{"formula": "NbCoP2", "sg": "No. 164", "xc": "r²SCAN+rVV10", "mass density [g/cm³]": 6.48, "cohesive energy per atom [eV per atom]": 5.51, "density of states at the Fermi level [per eV per atom]": 0.555}
{"formula": "SrCaS2", "sg": "No. 59", "xc": "DFT (r2SCAN)", "mass density [g/cm³]": 3.14, "formation energy with respect to competing phases [meV/atom]": 16, "cohesive energy per atom [eV per atom]": 4.89}